First-principles data

Calculations on the recoil ejection of AlF from the surface of initially bare Al(110), then modified (added F: 8.9 per nm²) (kick along the outward normal to the group AlF as a whole with ligands that it shared with its neighbours, which has 7 Al-Al and 1 F-Al bonds to the surface and whose Al lies 4.31 Å below the highest atom, 0.90 nm² cell at 0 K) with r²SCAN molecular dynamics (remark: not checked against measurements) yield an estimated kinetic energy of outward center-of-mass motion of escaped AlF for a recoil of 6.032 eV of 0.52 eV, an estimated kinetic energy of outward center-of-mass motion of escaped AlF for a recoil of 6.345 eV of 0.34 eV and an estimated kinetic energy of outward center-of-mass motion of escaped AlF for a recoil of 6.694 eV of 0.34 eV.